Calculated properties

* monoclinic TiWMo2Se4Te4 (space group Cm): vdW-DF2 density of electronic states g(E) within roughly 0.4 eV on either side of the Fermi level 0.461 states/eV per atom, mixing enthalpy with respect to C2/m WMoSe2Te2 and C2/m TiMoSe2Te2 2.623 meV/atom
* Ruddlesden-Popper Sr3Mn2O7, neutral Vac(Mn), supercell size: 48 atoms: r²SCAN+rVV10 (remark: not the ground state) total magnetic moment per cell 17 Bohr magnetons, highest spin magnetic moment among all atomic sites 2.551 Bohr magnetons
* hexagonal ordered Nb2In0.5Ga0.5C (space group P-6m2), neutral Vac(In), 32-atom supercell, elemental reference states: DFT-HSE06 (remark: doubtful: it includes the strain energy of another functional's geometry) formation energy 2.36 eV
* Mn3Pd7 (space group C2/m), (100) surface, 13.6 Å film: DFT-PBEsol (remark: not the ground state) γ_surf 1.88 J/m2